ωB97M-V/C-PCM//B3LYP-D4 predicts that the aqueous cleavage of the Sn-O bond of Sn(OH)3-OSi(OH)3 (a cluster model of a silicate of Sn) by water (3 further explicit waters, in pure water, hydrolysis) (remark: this method missed its lab check; no saddle was found, so a constrained structure stands in for it; includes the metal's uptake of water; the metal may hold too few waters; forms with a further bridge, which can be much lower, were left out) has a free energy barrier to Sn–O bond breaking measured from the isolated reactants at 25 °C of 0.7 kJ/mol.
ωB97M-V/C-PCM//B3LYP-D4 predicts that the aqueous oxidation of the Ge-H bond of GeH(GeH3)2-H (a cluster model of germanium) by HO2⁻ (no further explicit waters, etchant at 1 mol/L, one-step oxidation) (remark: this method missed its lab check; probably too high, as this functional overestimates saddles with a long O-O bond; with so few waters the separated reactants lie too high, so the etchant seems too reactive) has a free energy of activation (ΔG‡) measured from the separate reactants for rupture of the Ge-H and O-O bonds to give new Ge-O and H-O bonds at 25 °C of 105.1 kJ/mol.
ωB97M-V/SMD//B3LYP-D4 gives the aqueous reaction in which ethaneperoxoic acid oxidizes GeH3-H at its Ge–H bond (extra explicit H2O: 3, etchant: 1 mol/L, mechanism: one-step oxidation) (remark: this method missed its lab check; probably too high, as this functional overestimates saddles with a long O-O bond) a free energy of activation (ΔG‡) measured from the separate reactants for rupture of the Ge-H and O-O bonds to give new Ge-O and H-O bonds at 25 °C of 136.0 kJ/mol.
LC-ωPBE-D3(BJ)/SMD//B3LYP-D4 predicts that HBr attack on a GeH2(OH)-TeGeH3 cluster representing GeTe with Ge–Te bond rupture in aqueous medium (3 more waters included explicitly, 1 mol dm⁻³ etchant with its components already associated, proceeds directly with no adduct) (remark: this method missed its lab check; the vibrations don't confirm a saddle) has a ΔG‡ relative to separated reactants (Ge-Br forming, Ge-Te breaking, 25 °C) of 62.2 kJ/mol.
ωB97M-V/SMD//B3LYP-D4 gives the GeH3-SnH3 + CH3C(O)OOH reaction in water (Ge-Sn bond oxidation, cluster model of GeSn) (extra explicit H2O: 3, etchant: 1 mol/L, mechanism: one-step oxidation) (remark: this method missed its lab check; probably too high, as this functional overestimates saddles with a long O-O bond) a free energy of activation (ΔG‡) measured from the separate reactants for rupture of the Ge-Sn and O-O bonds to give new Ge-O and Sn-O bonds at 25 °C of 139.0 kJ/mol.
PBE0-D3(BJ)/SMD//B3LYP-D4 gives the Sn–N hydrolysis step in wet etching of surface-oxidized tin nitride by aqueous acid (H3O⁺ on the Sn(OH)3-NHSn(OH)3 cluster) (microsolvated by 3 additional H2O, c(etchant) = 1 mol/L, bond hydrolysis) (remark: this method missed its lab check; no saddle was found, so a constrained structure stands in for it; includes the metal's uptake of water; the metal may hold too few waters; forms with a further bridge, which can be much lower, were left out) a free energy barrier to Sn–N bond breaking measured from the isolated reactants at 25 °C of -34.6 kJ/mol.
LC-ωPBE-D3(BJ)/SMD//B3LYP-D4 predicts that the aqueous cleavage of the Ge-Si bond of Ge(SiH3)2(OH)-SiH3 (a cluster model of SiGe) by HF2⁻ (3 further explicit waters, etchant at 1 mol/L, direct path with no adduct) (remark: this method missed its lab check; a structure keeps a stray imaginary mode) has a Gibbs energy of activation Δ‡G with respect to the separate reactants (Ge-F forms as Ge-Si breaks, transfer of 2 H, T = 25 °C) of 163.2 kJ/mol.
ωB97M-V/SMD//B3LYP-D4 gives wet-chemical oxidation of the Ge-H bond in GeH(GeH3)2-H (cluster model for Ge) with an aqueous H2O2 solution (extra explicit H2O: 2, etchant: 1 mol/L, mechanism: one-step oxidation) (remark: this method missed its lab check; probably too high, as this functional overestimates saddles with a long O-O bond) a Gibbs free energy of activation relative to the separated reactants at 25 °C (Ge–O and H–O forming, Ge–H and O–O breaking, 3 H transferred) of 159.4 kJ/mol.
r2SCAN-D4/SMD//B3LYP-D4 gives the solution-phase Si-Si bond oxidation of Si(OH)3-SiH3 (Si cluster model, oxidizer: Br2, solvent: water) (extra explicit H2O: 3, etchant: 1 mol/L, mechanism: one-step oxidation) (remark: this method missed its lab check) a Gibbs energy of the transition state relative to the separated reactants (2 Si-Br bonds form, Si-Si breaks and Br-Br breaks, 25 °C) of 38.3 kJ/mol and a product-complex free energy at 25 °C, referenced to the free reactants of -345.2 kJ/mol.
ωB97M-V/C-PCM//B3LYP-D4 predicts that the reaction in which H2SO5 in water oxidizes the silicon–germanium bond of the SiGe model cluster Si(GeH3)(OH)2-GeH3 (concerted oxidation pathway, 3 extra explicit waters, 1 mol L⁻¹ pre-associated etchant) (remark: this method missed its lab check; a structure keeps a stray imaginary mode) has a Gibbs energy of the transition state relative to the separated reactants (Si-O forms, Ge-O forms, Si-Ge breaks, O-O breaks and 2 H transfers, 25 °C) of 106.8 kJ/mol.
ωB97M-V/SMD//B3LYP-D4 gives the aqueous cleavage of the Sn-O bond of Sn(CH3)(OH)2-OSn(OH)2CH3 (a cluster model of a tin-oxo resist) by water (helped by NH3) (3 further explicit waters, etchant at 1 mol/L, hydrolysis) (remark: this method missed its lab check; no saddle was found, so a constrained structure stands in for it; includes the metal's uptake of water; the metal may hold too few waters; forms with a further bridge, which can be much lower, were left out) a free energy barrier to Sn–O bond breaking measured from the isolated reactants at 25 °C of 8.2 kJ/mol.
ωB97M-V/C-PCM//B3LYP-D4 predicts that aqueous-phase oxidative attack of H2O2 on the Ge–Ge bond of a Ge(GeH3)3-GeH3 cluster representing germanium (extra explicit H2O: 3, etchant: 1 mol/L, mechanism: one-step oxidation) (remark: this method missed its lab check; probably too high, as this functional overestimates saddles with a long O-O bond) has a Gibbs energy of the transition state relative to the separated reactants (2 Ge-O bonds form, Ge-Ge breaks, O-O breaks and H transfer, 25 °C) of 183.1 kJ/mol.
r2SCAN-D4/SMD//B3LYP-D4 gives the aqueous cleavage of the Si-Si bond of SiH2(SiH3)-SiH3 (a cluster model of silicon) by HF with HCl (3 further explicit waters, etchant at 1 mol/L, its parts already together, direct path with no adduct) (remark: this method missed its lab check) a ΔG‡ relative to separated reactants (Si-F forming, Si-Si breaking, 3 H transfers, 25 °C) of 133.1 kJ/mol and a product-complex free energy at 25 °C, referenced to the free reactants of -41.8 kJ/mol.
ωB97M-V/SMD//B3LYP-D4 gives the wet-chemical oxidation of the Ge-H bond in a Ge(GeH3)2(SiH3)-H cluster representing SiGe by aqueous HO2⁻ (extra explicit H2O: 3, etchant: 1 mol/L, mechanism: one-step oxidation) (remark: this method missed its lab check; probably too high, as this functional overestimates saddles with a long O-O bond) a free energy of activation (ΔG‡) measured from the separate reactants for rupture of the Ge-H and O-O bonds to give new Ge-O and H-O bonds at 25 °C of 126.3 kJ/mol.
ωB97M-V/C-PCM//B3LYP-D4 gives the aqueous oxidation of the Ge-Ge bond of GeH2(GeH3)-GeH3 (a cluster model of germanium) by H2O2 with HF (concerted oxidation pathway, 3 extra explicit waters, 1 mol L⁻¹ pre-associated etchant) (remark: this method missed its lab check; probably too high, as this functional overestimates saddles with a long O-O bond) a Gibbs energy of the transition state relative to the separated reactants (2 Ge-O bonds form, Ge-Ge breaks, O-O breaks and H transfer, 25 °C) of 178.4 kJ/mol.
ωB97M-V/C-PCM//B3LYP-D4 gives NH3-facilitated water attack on cluster-modeled Ta2O5 (TaO(OH)2-OTaO(OH)2) with Ta-O bond rupture in an aqueous medium (microsolvated by 3 additional H2O, c(etchant) = 1 mol/L, bond hydrolysis) (remark: this method missed its lab check; in ωB97M-V/SMD it lies below a neighboring minimum, so is no barrier from that side; includes the metal's uptake of water; the metal may hold too few waters; forms with a further bridge, which can be much lower, were left out) a free energy barrier to Ta–O bond breaking measured from the isolated reactants at 25 °C of -40.5 kJ/mol.